* Hf2TiSe2Te4 (space group C2/m), sheet, 1 layer: HSE06+D3(BJ) computed energy gap 0.0 eV